{"compound": "Ba3NiTa2O9", "space_group": "P-3m1", "system": "on the r2SCAN+D3 structure", "method": "HSE06 hybrid DFT", "remark": "on the structure from r²SCAN+D3, of the electrons alone, at long wavelengths", "index of refraction (n)": 2.09, "n_max − n_min": 0.0140}
{"compound": "perovskite ZnKF3", "space_group": "Pm-3m", "method": "PBE+D3", "remark": "of the electrons alone, at long wavelengths", "index of refraction (n)": 1.54, "n_max − n_min": 0.000, "experiment": "refractive index = 1.53 (at 589 nm)"}
{"compound": "SrN6", "space_group": "Fddd", "method": "r²SCANh", "remark": "of the electrons alone, at long wavelengths", "index of refraction (n)": 1.67, "n_max − n_min": 0.350}
{"compound": "ilmenite TiCoO3", "method": "PBE0", "remark": "of the electrons alone, at long wavelengths", "index of refraction (n)": 2.25, "n_max − n_min": 0.171}
{"compound": "kotoite-type Ni3B2O6", "method": "DFT (PBE)", "remark": "of the electrons alone, at long wavelengths", "index of refraction (n)": 2.53, "n_max − n_min": 0.145}
{"compound": "BeAl2O4", "space_group": "Pnma", "system": "on the r2SCAN+rVV10 structure", "method": "r2SCAN meta-GGA", "remark": "of the electrons alone, at long wavelengths", "index of refraction (n)": 1.73, "n_max − n_min": 0.00692, "experiment": "refractive index = 1.74 (chrysoberyl, mean of principal indices), size of the birefringence = 0.009 (chrysoberyl, single crystal, at 589 nm)"}
{"compound": "alpha-Cr2O3", "method": "PBE+D3", "remark": "of the electrons alone, at long wavelengths", "index of refraction (n)": 3.17, "n_max − n_min": 0.122, "experiment": "refractive index = 2.551 (hexagonal, at 589 nm)"}
{"compound": "3R-AlCuO2", "system": "using the r²SCAN-relaxed structure", "method": "HSE06 hybrid DFT", "remark": "on the structure from r²SCAN, of the electrons alone, at long wavelengths", "index of refraction (n)": 2.14, "n_max − n_min": 0.263}